First-principles data

hybrid DFT (HSE06) gives a nearest-neighbor C_O–Ta_Hf pair in m-hafnia (charge +2, spin 1/2, on the O site with 3 Hf at a mean 2.08 Å, about C1 symmetry, nucleus: Hf with 6 O at 2.06 to 2.24 Å and 1 C at 2.28 Å, 2.28 Å from the atom with the most spin) (remark: hardly checked against measurements for such a metal; the isotropic part lacks core polarization) an isotropic ¹⁷⁷Hf hyperfine coupling a of -13.4 MHz and an axial ¹⁷⁷Hf hyperfine coupling b (A∥ = a + 2b) of 0.89 MHz.
PBEsol on HSE06 geometries predicts that Al on Zr's site next to W on Hf's site in HfZrO4 (Pc) (polar orthorhombic phase, Hf and Zr in alternate (001) planes, charge -1, spin 1, about C1 symmetry, nucleus: Hf with 7 O at 2.05 to 2.25 Å, 3.53 Å from the atom with the most spin) (remark: hardly checked against measurements for such a metal; the isotropic part lacks core polarization) has an isotropic ¹⁷⁷Hf hyperfine coupling a of 4.92 MHz and an axial ¹⁷⁷Hf hyperfine coupling b (A∥ = a + 2b) of 0.35 MHz.